We ran MACE-MPA-0 (machine-learned potential) on Cd2Cu5O7 in R3m and found that its bulk modulus is 113 GPa.
When Cd2HgSeTe2 in Imm2 is calculated with PET-OMAD-S (machine-learned potential), the bulk modulus is 43 GPa.
We ran DFT (PBEsol) on Ge2Sn3 in R3m and found that its bulk modulus is 49 GPa.
We ran HSE06 hybrid DFT on NiPt7 in Fm-3m and found that its bulk modulus is 279 GPa.